compound; case; theory; remark; thermochemical reaction threshold ΔE(0 K) [eV]
the gas-phase dissociative electron attachment e⁻ + AlHBr → AlH⁻ + Br; -; B2GP-PLYP-D3(BJ)//ωB97X-D3(BJ); not checked against measurements; 2.88
gas-phase dissociative ionization e⁻ + InMeI → InMe⁺ + I + 2 e⁻; -; PBE0-D3(BJ)//ωB97X-D3(BJ); not checked against measurements; 9.08
the gas-phase dissociative electron attachment e⁻ + YCp → Y + Cp⁻; -; ωB97M-V//ωB97X-D3(BJ); "not checked against measurements; a ground state's spin is unsure; an atom's spin-orbit lowering may be too small"; 2.27
process e⁻ + MoCl(NH2) → MoCl + NH2⁻ (dissociative attachment, gas phase); -; PBE0-D3(BJ)//ωB97X-D3(BJ); not checked against measurements; 2.77
reaction BH3(AsH3)(g) + e⁻ → BH3⁺(g) + AsH3(g) + 2e⁻; -; CCSD(T)//ωB97X-D3(BJ); not checked against measurements; 12.59
gas-phase ion-pair formation e⁻ + ZnEtCl → ZnCl⁻ + C2H5⁺ + e⁻; -; PBE0-D3(BJ)//ωB97X-D3(BJ); not checked against measurements; 8.92
gas-phase dissociative ionization e⁻ + Al(NEtMe)2 → Al(NEtMe) + NEtMe⁺ (rearranged) + 2 e⁻; -; B2GP-PLYP-D3(BJ)//ωB97X-D3(BJ); not checked against measurements; 7.18
dissociative electron capture by gaseous Si(CF3)4 to form the Si(CF3)3⁻ anion and neutral CF3; -; PBE0-D3(BJ)//ωB97X-D3(BJ); not checked against measurements; -0.07
H⁻ formation from gas-phase GeH by electron attachment with loss of atomic Ge; -; PBE0-D3(BJ)//ωB97X-D3(BJ); "not checked against measurements; an atom's spin-orbit lowering may be too small"; 2.15
F⁺ fragment ion production via e⁻ + CF3CH2CHF2 → CHF2CH2CF2 + F⁺ + 2e⁻ in the gas phase; parent molecule: 1,1,1,3,3-pentafluoropropane; B2GP-PLYP-D3(BJ)//ωB97X-D3(BJ); this method's mean absolute error is over its lab check's limit; 22.64
reaction PtOF2(g) + e⁻ → PtOF⁻(g) + F(g); -; ωB97M-V//ωB97X-D3(BJ); not checked against measurements; -0.95
process e⁻ + SiF3(NiPr2) → SiF3 + NiPr2⁻ (dissociative attachment, gas phase); -; r²SCAN-D4//ωB97X-D3(BJ); not checked against measurements; 3.50